r2SCAN run on YSc3AlN5 (#160) finished: unit-cell parameter a = 3.185 Å, unit-cell edge length c = 38.89 Å